First-principles data

DFT-PBE predicts that tetragonal HfNbTi2O8 (space group P-4m2, No. 115) has a maximum local spin moment of 0.306 Bohr magnetons.